Task: estimate the r2SCAN on r2SCAN+rVV10 geometries result for a surface Ge atom (bonded to H and 3 Ge; 0.4 Å below the adsorbate-free surface's top heavy atom) beside reacted HBr (split into Br (on Ge) and H (on Ge)) on p(2×2) asymmetric-dimer reconstruction of clean Ge(100) (coverage 0.78 per nm²) (remark: other products may be lower).
Answer: Bader effective charge of germanium in the ground state 0.33 e and q_Bader(Ge) with the core hole (hole charge included) 0.02 e

Task: estimate the r2SCAN on r2SCAN+rVV10 geometries result for a surface Ge atom (bonded to H and 3 Si; 1.6 Å below the surface's top heavy atom) of Si0.5Ge0.5(100) with every Si–Ge dimer saturated by OH (on Si) and H (on Ge), adjacent dimers in a row oppositely oriented (remark: one random arrangement of the alloy).
Answer: Bader effective charge of germanium in the ground state -0.01 e and q_Bader(Ge) with the core hole (hole charge included) -0.60 e